Q: What does r2SCAN give for NiGeSe (P21/c, No. 14)?
A: The second-order elastic constant C11 is 203 GPa, the second-order elastic constant C12 is 59.9 GPa, the second-order elastic constant C13 is 48.8 GPa, the second-order elastic constant C22 is 236 GPa, the second-order elastic constant C23 is 60.1 GPa and the second-order elastic constant C33 is 210 GPa.